Calculations on HgLiRbF6 (P312) with HSEsol yield a density of states within about 0.2 eV of the Fermi energy of 0.896 states/eV per atom.
Calculations on beta-silver tetraiodocadmate (I-42m) (biaxially strained by -2.4% in the (100) plane) with GFN1-xTB (tight binding) yield a strain-induced change in total energy of 2.202 meV per atom and a mean biaxial stress (tension positive) of -0.406 GPa.
Calculations on Fe2RuOsP8 (C2/m) with HSE06 hybrid DFT yield a lowest q = 0 optical phonon frequency ν_opt (minus sign if imaginary) of 127.7 cm⁻¹.
With r2SCAN meta-GGA, we obtain for AgZnPO4 (I-4) a lowest q = 0 optical phonon frequency ν_opt (minus sign if imaginary) of 58.49 cm⁻¹, a directionally averaged lattice thermal conductivity κL at 300 K of 1.131 W/m·K, a lattice contribution to the thermal conductivity normal to the c axis at 300 K of 1.208 W/m·K, a c-axis component of the lattice thermal conductivity tensor at 300 K of 0.977 W/m·K and an orientation-averaged phonon thermal conductivity at 300 K for isotopically pure material of 1.132 W/m·K.
Calculations on CuIr2Nb (P4/mmm) with HISS yield a cell volume per atom of 14.1 Å^3/atom.
Calculations on MgHg5Se4Te2 (P31m) with PET-OMat-S+D3(BJ) (machine-learned potential) (remark: without LO-TO splitting) yield a highest Γ-point phonon frequency of 264 cm⁻¹.
Calculations on Cr2Ni (Fmmm) with DFT (PBEsol) yield a lowest q = 0 optical phonon frequency ν_opt (minus sign if imaginary) of 90.33 cm⁻¹.
Calculations on GaIn5Sb6 (C222) with DFT (PBEsol) yield a cell volume per atom of 33.6 Å^3/atom.